ordered Mg0.25Cd0.75S0.5Se0.5 in R3m | r2SCAN meta-GGA | density: 5.769 g/cm³ | mean distance to the nearest neighbour: 2.737 Å | lattice constant a: 3.900 Å | lattice constant c: 38.26 Å | mean distance from the Cd site to its 6 nearest neighbours: 2.778 Å
ordered Cs2MgPbAs1.5P0.5 in Fmm2 | DFT (PBEsol) | density: 5.204 g/cm³ | mean distance to the nearest neighbour: 3.119 Å | lattice constant a: 9.812 Å | lattice constant b: 10.15 Å | lattice constant c: 16.03 Å | mean distance from the Pb site to its 4 nearest neighbours: 2.864 Å
Ni2CuZn in C2/m | r2SCAN meta-GGA | density: 9.102 g/cm³ | mean distance to the nearest neighbour: 2.499 Å | lattice constant a: 8.300 Å | lattice constant b: 2.537 Å | lattice constant c: 4.343 Å | β of the conventional cell: 100.7 °
BaHfIrAl in F-43m | HSE06 hybrid DFT (remark: doubtful: two programs disagree under PBEsol) | density: 11.01 g/cm³
MoRu in Pmma | DFT (PBEsol) | density: 11.41 g/cm³ | mean distance to the nearest neighbour: 2.672 Å | lattice constant a: 4.369 Å | lattice constant b: 2.779 Å | lattice constant c: 4.724 Å | mean distance from the Ru site to its 12 nearest neighbours: 2.730 Å
ordered BaEuIn0.5Ga1.5Al2 in I4mm | DFT (PBEsol) | density: 5.439 g/cm³ | mean distance to the nearest neighbour: 2.900 Å | lattice constant a: 6.254 Å | lattice constant c: 15.78 Å | mean distance from the Eu site to its 8 nearest neighbours: 3.232 Å
InN in F-43m, +0.8% biaxial strain in the (001) plane | r2SCAN meta-GGA | density: 6.795 g/cm³ | mean distance to the nearest neighbour: 2.171 Å | shortest distance from N to its first shell of neighbours: 2.171 Å | longest distance from N to its first shell of neighbours: 2.171 Å | strain normal to the (001) plane: -1.100 % [observed: unstrained InN (cubic, F-43m): density = 6.97 g/cm³ (X-ray)]
InAlBSb3 in Pmn2_1 | r2SCAN meta-GGA | density: 5.315 g/cm³ | mean distance to the nearest neighbour: 2.490 Å | lattice constant a: 4.207 Å | lattice constant b: 12.90 Å | lattice constant c: 5.962 Å | mean distance from the Sb site to its first shell of neighbours: 2.533 Å
ordered Hf0.25Zr0.75GaSb in I4mm | r2SCAN meta-GGA | density: 7.767 g/cm³ | mean distance to the nearest neighbour: 2.852 Å | lattice constant a: 5.563 Å | lattice constant c: 16.83 Å | mean distance from Zr to its 9 nearest neighbours: 2.963 Å
bcc molybdenum, +0.8% (110) biaxial strain | r2SCAN meta-GGA | density: 10.10 g/cm³ | mean distance to the nearest neighbour: 2.723 Å | shortest distance from Mo to its first shell of neighbours: 2.723 Å | longest distance from Mo to its first shell of neighbours: 2.750 Å | strain normal to the (110) plane: -0.693 % [observed: unstrained Mo (Im-3m): density = 10.22 g/cm³ (at STP)]
CuInNO in Pmc21 | r2SCAN meta-GGA | density: 6.428 g/cm³ | mean distance to the nearest neighbour: 1.999 Å | lattice constant a: 3.269 Å | lattice constant b: 5.891 Å | lattice constant c: 5.590 Å | mean distance from the Cu site to its 4 nearest neighbours: 2.009 Å
Mg2Cd4Se3STe2 in P1 | DFT (PBEsol) | density: 4.905 g/cm³ | mean distance to the nearest neighbour: 2.579 Å | lattice constant a: 7.509 Å | lattice constant b: 7.509 Å | lattice constant c: 7.510 Å | mean distance from S to its 4 nearest neighbours: 2.525 Å